Calculated properties

[PBE0-D3(BJ)//ωB97X-D3(BJ)] gaseous Co(iPr-amd)⁻, quartet, anion of: (N,N'-diisopropylacetamidinato)cobalt (remark: the doublet is spin-contaminated, so the true gap may differ much; a ground state's spin is unsure): electronic energy of the S = 1/2 state relative to the S = 3/2 state = 0.30 eV